We ran DFT-PBEsol on Ru(0001) with a top layer of composition Ru0.75Sn0.25 (remark: the added element's arrangement is assumed) and found that its d-band centre of top-layer Ru relative to the Fermi level is -1.47 eV.